Relaxed structures from a DFT study of the aqueous cleavage of the Si-Si bond of Si(SiH3)(OH)2-SiH3 (a cluster model of silicon) by water; 1 further explicit water

They can include metastable forms and fragments. Learned potentials proposed many of the starting structures.

The reactants' complex (12 H, 4 O and 3 Si atoms, singlet), relaxed in B3LYP-D4 in a continuum of water:
19
pbc="F F F"
O 0.928 1.338 -0.772
Si 0.088 0.79 0.548
O -1.529 0.609 0.211
Si 0.96 -1.301 1.213
Si 0.25 2.455 2.197
O -1.766 -1.372 -1.695
O 0.681 -0.512 -2.748
H 0.945 0.713 -1.544
H -1.749 -0.103 -0.436
H 2.423 -1.214 1.475
H 0.3 -1.779 2.459
H 0.741 -2.328 0.157
H -0.481 2.038 3.424
H 1.674 2.685 2.559
H -0.329 3.74 1.717
H -2.531 -1.344 -2.293
H -1.768 -2.27 -1.326
H 1.332 -1.228 -2.682
H -0.171 -0.915 -2.464

The products' complex (12 H, 4 O and 3 Si atoms, singlet), relaxed in B3LYP-D4 in a continuum of water:
19
pbc="F F F"
O 1.209 -1.884 -1.463
Si 0.495 -1.566 -0.009
O 0.439 -3.017 0.778
Si 1.703 0.022 1.228
Si -0.69 1.929 -1.904
O -2.305 0.448 1.523
O -1.049 -1.106 -0.276
H 1.315 -1.151 -2.09
H 1.273 -3.455 1.008
H 0.939 0.441 2.433
H 2.998 -0.56 1.675
H 1.992 1.229 0.411
H -0.505 3.24 -2.577
H -0.732 2.138 -0.437
H -1.96 1.319 -2.364
H -2.156 0.163 2.439
H -1.895 1.326 1.471
H -1.52 -0.557 0.406
H 0.448 1.044 -2.251

An intermediate (12 H, 4 O and 3 Si atoms, singlet), relaxed in B3LYP-D4 in a continuum of water:
19
pbc="F F F"
O 0.817 -1.514 -0.197
Si 1.365 -0.129 -0.851
O 2.55 -0.443 -1.941
Si 2.217 1.42 0.681
Si -1.491 -1.081 2.066
O -2.383 0.14 -1.108
O 0.031 0.523 -1.657
H 0.133 -1.447 0.561
H 2.404 -1.093 -2.647
H 1.15 1.787 1.647
H 3.361 0.831 1.424
H 2.677 2.648 -0.018
H -2.404 -2.116 2.709
H -2.638 -0.323 1.352
H -1.411 -0.113 3.236
H -2.434 -0.084 -0.129
H -2.718 -0.635 -1.6
H -1.37 0.286 -1.358
H 0.144 1.342 -2.17

An intermediate (12 H, 4 O and 3 Si atoms, singlet), relaxed in B3LYP-D4 in a continuum of water:
19
pbc="F F F"
O -0.563 -1.594 -1.329
Si 0.176 -0.469 -0.179
O 0.764 0.829 0.859
Si -0.467 -1.814 1.65
Si 2.294 -0.65 -1.209
O -1.631 3.046 0.194
O -1.05 0.761 -0.814
H -0.392 -1.418 -2.268
H 0.142 1.167 1.523
H -1.316 -2.998 1.334
H 0.746 -2.332 2.35
H -1.205 -1.003 2.665
H 2.164 -0.687 -2.697
H 3.278 0.421 -0.883
H 2.932 -1.946 -0.827
H -1.98 2.966 1.097
H -0.842 3.605 0.281
H -1.259 1.671 -0.389
H -1.792 0.443 -1.356
